Simulation summary

Rh(111) (clean surface), ordered monolayer of the amine C10H6F17N (R-NH2 → RNH2*, R = 1H,1H,2H,2H-perfluorodecyl), 2.68 molecules per square nanometre, with 1 in the computational cell; optB88-vdW on rev-vdW-DF2 geometries (remark: this kind of calculation missed its lab check; such changes were mostly too negative; noisy by about 0.05 eV); change in work function after coating (Δφ): -1.41 eV